Calculated properties

We ran r2SCAN meta-GGA on N$_{2}$Sn$_{2}$Sr$_{3}$ (space group I4/mmm, no. 139) and found that its Sn 5s orbital occupancy per atom is 1.6, its centroid of the occupied Sn 5s PDOS (E$_{F}$ = 0) is -6.93 eV, its Sn 5p orbital occupancy per atom is 2.8, its centroid of the occupied Sn 5p PDOS (E$_{F}$ = 0) is -2.29 eV, its N 2p orbital occupancy per atom is 4.5 and its centroid of the occupied N 2p PDOS (E$_{F}$ = 0) is -2.27 eV.